Simulation summary

We ran r2SCAN ΔSCF on r2SCAN+rVV10 geometries on a surface Y atom (bonded to 5 O, and to O of the adsorbate; 1.5 Å below the adsorbate-free surface's top heavy atom; one of 2 alike) beside reacted acetic acid (split into C2H3O2 (on Y) and H (on O)) on Y2O3(111) (bixbyite, hydroxylated, bridging OH: 3.1 nm⁻²) (coverage 0.52 per nm²) (remark: its lab check passed, but had no case like this; other products may be lower; less sure for a transition metal in a compound) and found that its Y 3d5/2 CLS relative to the substrate component is 0.57 eV, its initial-state contribution to the Y 3d5/2 core-level shift relative to the substrate peak is 0.53 eV and its final-state component of the Y 3d5/2 CLS (referenced to the substrate line) is 0.04 eV.